Simulation summary

| compound | symmetry | case | functional | remark | result |
|---|---|---|---|---|---|
| gas-phase dissociative ionization e⁻ + PCl2(OSiMe3) → PCl2 + OSiMe3⁺ (rearranged) + 2 e⁻ | - | - | CCSD(T)//ωB97X-D3(BJ) | not checked against measurements | reaction threshold energy from thermochemistry at 0 K 10.49 eV |
| cubic trinickel aluminide | Pm-3m, cubic | randomly located nickel vacancy defects (V_Ni), 5.8 per 100 lattice sites, or 8% of the Ni sites, begun with parallel moments, atoms at rest, averaged over directions, two spin channels in parallel | LDA + Kubo-Greenwood on PBEsol geometries | spin mixing could raise it; spin-orbit coupling, which is left out, would probably raise it; any ferromagnetism of this host is weak, and may not be real | residual electrical resistivity 37.9 micro-ohm cm; specific residual resistivity of the defects ρ_0/c 6.6 μΩ cm per % of sites |
| hydroxylated anatase TiO2(001), with 4.7 terminal OH per nm² | - | surface Ti atom (bonded to 6 O; 1.6 Å below the adsorbate-free surface's top heavy atom) beside reacted MeSO3H (split into CH3O3S (on Ti) and H (on O)), coverage 0.78 per nm² | r2SCAN on r2SCAN+rVV10 geometries | the real surface's full reconstruction is left out; other products may be lower | Bader atomic charge q(Ti) in the electronic ground state 2.29 e; q_Bader(Ti) with the core hole (hole charge included) 2.10 e |
| amorphous In-Ga-O with In:Ga = 1:1 | - | O atom (bonded to 1 In and 2 Ga; 2.54 Å from the defect) at an O vacancy with one H 3.3 Å away (charge -1; as H on metal; the missing O was bonded to 1 In and 2 Ga; the metals nearest to the vacant site are In at 1.5 Å, Ga at 1.7 Å, Ga at 2.7 Å, Ga at 3.5 Å and In at 3.7 Å) | HSE06 on r2SCAN geometries | such values missed their lab check; a learned potential made the glass; metals trap two of the electrons, and in HSE06 such forms are almost never as stable as charge +1 | ¹⁷O quadrupole coupling C_Q (eQV_zz/h) 5.70 MHz |
| Si | Fd-3m | interstitial Co at the 90° Shockley partial, Burgers vector 1/6⟨112⟩, line along ⟨110⟩, glide plane (111), core structure: glide set, with the single-period reconstruction, one defect per 15.4 Å of line | r²SCAN | this method missed its lab check; the clean core has a lower form, which was corrected for | binding energy to the dislocation (positive = attractive) for a mid-gap Fermi level, charge state 0 at the core and +1 in the bulk 0.79 eV; defect–dislocation binding energy for q = +1, positive for attraction 0.19 eV; defect–dislocation binding energy for q = 0, positive for attraction 0.96 eV |
| atomic Al on a single PtS2 sheet (1T polytype, isolated adatom) | - | - | r2SCAN+rVV10 | may depend on the cell and k-mesh | adatom–S bond length (shortest) at the lowest-barrier diffusion transition state 2.55 Å; adatom height at the transition state of the easiest hop, relative to the clean surface's outermost atom 1.91 Å; net atomic charge from Bader analysis at the saddle of the easiest hop 0.89 e; adatom spin moment magnitude (Hirshfeld) at the lowest-barrier hopping saddle point 0.10 μB |
| Ti substituting for Ru at the coincidence interface of RuAl(110) with Ta-terminated WC-type TaN(0001) | - | most stable site, one solute atom per 1.51 nm², matched at 6:10 surface cells, rotated by 24.7°, TaN strained by 1.6% and -0.5% | r²SCAN | an idealized interface, with no sites tried inside the TaN | shortest Ti-Ru distance from the solute 2.61 Å; shortest Ti-Al distance from the solute 2.66 Å; Bader charge on the Ti solute atom 1.23 e; titanium solute atomic volume from Voronoi analysis 14.4 Å^3 |
| sinoite (disilicon dinitride oxide) | - | pair made of antisite N on the O sublattice and a B-on-Si substitution, charge 0, spin 1, about C1 symmetry, nucleus: N with 1 B at 1.56 Å and 2 Si at 1.72 Å, 2.47 Å from the atom with the most spin | HSE | - | isotropic hyperfine parameter A_iso of ¹⁴N 6.27 MHz; axial part b of the ¹⁴N hyperfine interaction (A∥ = a_iso + 2b) 2.43 MHz; e²Qq/h (¹⁴N) -2.16 MHz; asymmetry parameter η 0.30; spin density integrated over the atom's Voronoi cell 0.086 electrons; s-projected spin magnetization within the atom's PAW sphere 0.006 electrons |